Computed values

CsTmMnBr₆ (space group P312, No. 149) by r²SCAN+U+rVV10 -> total magnetic moment without the 4f contribution 5 μB per formula unit, non-4f contribution to the magnetisation 0.17 T
TmMn6Ge6 (space group P6/mmm) by r²SCAN -> total magnetic moment without the 4f contribution 0.00 μB per formula unit
Cs₃SmU₂S₆ (space group C2/m, No. 12) by r²SCAN+rVV10 (remark: 4f levels left out) -> total magnetic moment without the 4f contribution 6 μB per formula unit, non-4f contribution to the magnetisation 0.19 T, percentage spin polarisation at EF without 4f moments 96
Sm-211 (BaSm₂CuO₅) by r²SCAN -> total magnetic moment without the 4f contribution 0.00 μB per formula unit
Pr₂Co₁₂P₇ (space group P6̄, No. 174) by r²SCAN -> total magnetic moment without the 4f contribution 9.42 μB per formula unit, non-4f contribution to the magnetisation 0.42 T, percentage spin polarisation at EF without 4f moments 75
Pr₂Fe₁₂P₇ (space group P3, No. 143) by r²SCAN -> total magnetic moment without the 4f contribution 0.00 μB per formula unit
Pr2Co3Ge5 (space group Ibam) by r²SCAN -> total magnetic moment without the 4f contribution 0.90 μB per formula unit, non-4f contribution to the magnetisation 0.062 T, percentage spin polarisation at EF without 4f moments -11
PrCo₉Si₄ (space group I4/mcm, No. 140) by r²SCAN -> total magnetic moment without the 4f contribution 10.15 μB per formula unit, non-4f contribution to the magnetisation 0.69 T, percentage spin polarisation at EF without 4f moments 43
alpha-Sm (space group R3̄m, No. 166) by r²SCAN -> total magnetic moment without the 4f contribution 0.00 μB per formula unit
Cs₃Dy₂US₆ (space group C2/m, No. 12) by r²SCAN+rVV10 -> total magnetic moment without the 4f contribution 3 μB per formula unit, non-4f contribution to the magnetisation 0.10 T, percentage spin polarisation at EF without 4f moments 87
orthorhombic NdFeO₃ by r²SCAN+U -> total magnetic moment without the 4f contribution 0.00 μB per formula unit
Pr₆Fe₁₃Sn (space group I4/mcm, No. 140) by r²SCAN -> total magnetic moment without the 4f contribution 0.00 μB per formula unit